{"compound": "Tc4WTaZr4C5(010) surface", "space_group": "Pmmn", "method": "r²SCAN", "surface energy [J m-2]": 1.99}
{"compound": "Cu4MgY(100) surface", "space_group": "Cmmm", "method": "r²SCAN", "surface energy [J m-2]": 1.32}
{"compound": "Sn5OsRu8ReTa3Lu2(100) surface", "space_group": "I-4m2", "method": "r²SCAN", "surface energy [J m-2]": 2.11}
{"compound": "NbV3Cr4Al4", "space_group": "P-3m1", "system": "(01-14) surface", "method": "r²SCAN", "surface energy [J m-2]": 2.13}
{"compound": "Li3WO5H(100) surface", "space_group": "P-1", "method": "r²SCAN", "surface energy [J m-2]": 0.46}
{"compound": "Te2O4I(001) surface", "space_group": "P-1", "method": "r2SCAN+rVV10", "surface energy [J m-2]": 0.13}
{"compound": "bismuth ferrite(110) surface", "space_group": "P213", "method": "r2SCAN+U", "surface energy [J m-2]": 0.51}
{"compound": "La2Be2GeAs", "space_group": "P63mc", "system": "(10-12) surface", "method": "r²SCAN", "surface energy [J m-2]": 1.21}
{"compound": "Ta2FeMnBiSr3O12(001) surface", "space_group": "Cc", "method": "r²SCAN", "remark": "may be polar", "surface energy [J m-2]": 1.07}
{"compound": "BaSbTe3", "space_group": "P212121", "system": "(001) surface", "method": "r²SCAN", "surface energy [J m-2]": 0.32}
{"compound": "Ba3Li4KH11(011) surface", "space_group": "P212121", "method": "r²SCAN", "surface energy [J m-2]": 0.51}
{"compound": "LiSiBO4", "space_group": "Pc", "system": "(102) surface", "method": "r²SCAN", "surface energy [J m-2]": 1.03}
{"compound": "Cs4CI3", "space_group": "R-3m", "system": "(01-11) surface", "method": "r²SCAN", "surface energy [J m-2]": 0.14}
{"compound": "PtFe3N(111) surface", "space_group": "Pm-3m", "method": "r²SCAN", "surface energy [J m-2]": 1.99}
{"compound": "ScSr2O3Cl(001) surface", "space_group": "P-421m", "method": "r2SCAN+rVV10", "surface energy [J m-2]": 0.29}
{"compound": "VNbSe6(102) surface", "space_group": "Pm", "method": "r2SCAN+rVV10", "surface energy [J m-2]": 0.26}
{"compound": "AlGeTe(0001) surface", "space_group": "R-3m", "method": "r2SCAN+rVV10", "surface energy [J m-2]": 0.12}
{"compound": "weberite-type Ag2NiCrF7", "space_group": "Imma", "system": "(121) surface", "method": "r2SCAN+U", "surface energy [J m-2]": 0.75}
{"compound": "ReTiCa2O6(011) surface", "space_group": "P21/c", "method": "r²SCAN", "surface energy [J m-2]": 1.46}
{"compound": "rock-salt SrTe", "space_group": "Fm-3m", "system": "(100) surface", "method": "r2SCAN+rVV10", "surface energy [J m-2]": 0.43}
{"compound": "HgCdSi2P4", "space_group": "I-4", "system": "(101) surface", "method": "r2SCAN+rVV10", "remark": "may be polar", "surface energy [J m-2]": 1.05}
{"compound": "CeHSe(112) surface", "space_group": "I41md", "method": "r²SCAN", "remark": "may be polar", "surface energy [J m-2]": 1.09}
{"compound": "1T-MoS2", "space_group": "P-3m1", "system": "(10-11) surface", "method": "r2SCAN+rVV10", "remark": "perhaps lowered by a distortion", "surface energy [J m-2]": 0.35}
{"compound": "aluminum phosphate(101) surface", "space_group": "Imma", "method": "r²SCAN", "surface energy [J m-2]": 0.32}
{"compound": "Mn3BC", "space_group": "Cmcm", "system": "(130) surface", "method": "r²SCAN", "surface energy [J m-2]": 1.83}
{"compound": "TiPbTeO6(0001) surface", "space_group": "P-31c", "system": "another cut", "method": "r²SCAN", "remark": "may be polar", "surface energy [J m-2]": 1.19}
{"compound": "Mn2Cu3Ga", "space_group": "R-3m", "system": "(21-31) surface", "method": "r²SCAN", "surface energy [J m-2]": 1.75}
{"compound": "Co2FeGa", "space_group": "Fm-3m", "system": "(110) surface", "method": "r²SCAN", "surface energy [J m-2]": 2.23}
{"compound": "InNi3N(111) surface", "space_group": "Pm-3m", "system": "no spin", "method": "r²SCAN", "surface energy [J m-2]": 1.47}
{"compound": "Nb2FeMnLaCa2SrO12(110) surface", "space_group": "Cc", "method": "r²SCAN", "remark": "may be polar", "surface energy [J m-2]": 1.11}
{"compound": "Fe5SiB2(112) surface", "space_group": "I4/mcm", "method": "r²SCAN", "surface energy [J m-2]": 2.39}
{"compound": "Al2Os4WTa(100) surface", "space_group": "P4/mmm", "method": "r²SCAN", "surface energy [J m-2]": 2.62}